Simulation summary

| crystal | space group | system | theory | remark | result |
|---|---|---|---|---|---|
| ordered Ta0.5Nb0.5Al | P4/mmm | neutral missing Nb atom, supercell of 32 atoms | TM | - | density of electronic states g(E) within roughly 0.4 eV on either side of the Fermi level 0.495 states/eV per atom |
| ordered Zr0.75Ti0.25O2 | Cmmm | Hf atom occupying a Zr lattice site (site 1 of 2), 1 in every 6 substituted | vdW-DF3-opt2 | - | computed largest spacing between adjacent energy levels near the Fermi level 2.575 eV; computed occupied-unoccupied gap 2.575 eV |
| O6 Sc3 V1 | R3 | - | GGA-PBEsol | - | density of electronic states g(E) within roughly 0.4 eV on either side of the Fermi level 0.376 states/eV per atom; spin polarisation in the vicinity of the Fermi level 99.90 %; highest spin magnetic moment among all atomic sites 1.694 μ_B; ΔE_mix vs. R-3c V2O3 and R-3c Sc2O3 54.48 meV per atom |
| Au3 Yb1 | Pmmn | - | r2SCAN meta-GGA | - | theoretical density 16.18 g/cm³ |
| 2H-WTe2 | P63/mmc | Zr substituting for W, 1 in 8 | r2SCAN+rVV10 | - | ΔE_sub -1.78 eV |
| DyAgPb | P63mc | (11-20) surface, 4.8 Å film | GGA-PBEsol | - | surface energy σ 0.95 J/m² |
| ordered LaGa0.5Al3.5 | P-4m2 | - | MS-PBEl | - | density of electronic states g(E) within roughly 0.4 eV on either side of the Fermi level 0.472 states/eV per atom |
| WC-type NbN | P-6m2 | Sn substituting for Nb, 1 in 18 | GGA-PBEsol | - | ΔE_sub 5.02 eV |
| Ca2 Ga1 Pd6(001) surface | C2/m | 17.6 Å thick layer | r2SCAN+D3(BJ)-ATM | - | E_vac − E_F 4.76 eV |
| Al5 Mo2 Ni1 | P4/mmm | W atom occupying a Mo lattice site (next to 12 Al), 1 in every 8 substituted | r2SCAN meta-GGA | doubtful: the cells may be in different spin or electronic states, so their differences needn't come from the stated change | a 3.743 angstrom; unit cell dimension c 8.190 angstrom; mean dopant–neighbour distance over the 12 closest atoms 2.784 angstrom; atomic volume change ΔΩ/Ω_0 0.086 % |
| Cd6 S1 Se1 Te4 | Cm | neutral missing Cd atom (site 2 of 6), supercell of 24 atoms | HSE06 hybrid DFT | - | computed largest spacing between adjacent energy levels near the Fermi level 1.279 eV; computed occupied-unoccupied gap 0.000 eV |
| MgLaCu2 | P63/mmc | (10-10) surface, 11.9 Å film | TASK | - | density of electronic states g(E) within roughly 0.2 eV on either side of the Fermi level 0.710 states/eV per atom |
| Eu5 Pd2(100) surface | C2/c | 8.2 Å thick layer | r2SCAN meta-GGA | doubtful: it includes the strain energy of another functional's geometry | surface energy σ 0.62 J/m² |
| Ru3 Ta1 | P63/mmc | - | HISS | - | density of electronic states g(E) within roughly 0.4 eV on either side of the Fermi level 0.792 states/eV per atom |
| Cu2 Mn1 Ti6 V6 | Fmmm | - | r2SCAN+rVV10 | doubtful: it includes the strain energy of another functional's geometry | ΔE_mix vs. I4/mmm Ti2V2Mn and I4/mmm Ti2V2Cu 2.802 meV per atom |
| Mg2Zn4GeO8 | I4/mmm | - | GGA-PBEsol | - | ε_s 14.1 |
| C3 Hf6 N2 O1 | P-1 | neutral N-on-C antisite defect (site 1 of 2), pure-element reservoirs, 36-atom supercell | r2SCAN meta-GGA | - | E_form -1.12 eV |
| F6 Ga1 Nb1 | - | (001) film, ca. 13 Å thick, in the ordered crystal's own setting | HSE06 hybrid DFT | - | computed E_g 3.80 eV |
| Fr2PtH2 | I4/mmm | Rh substituting for Pt, 1 in 5 | r2SCAN+rVV10 | - | ΔE_sub 2.23 eV |
| Ir3 Ni7(110) surface | C2/m | 10.4 Å thick layer | r2SCAN+rVV10 | - | E_vac − E_F 5.01 eV |
| Li1 Na1 Te1 | Pnma | - | TPSS | - | computed E_g 2.59 eV |
| ordered CdS0.5Se0.5 | I-42d | - | vdW-DF3-opt2 | - | V/N 27.2 Å3/atom |
| Ir1 Pd1 Ru1 | P3m1 | - | GGA-PBEsol | - | second-order elastic constant C33 521.6 GPa; second-order elastic constant C44 99.34 GPa; ν_H 0.296; speed of sound (longitudinal, polycrystalline) 5.551 km/s; polycrystalline transverse sound velocity 2.987 km/s; elastic Debye temperature θ_D 412.4 K |
| Ca1 Ge2 Ni1 Si1(100) surface | I4mm | 4.2 Å thick layer | MACE-MPA-0 (machine-learned potential) | - | surface energy σ 0.74 J/m² |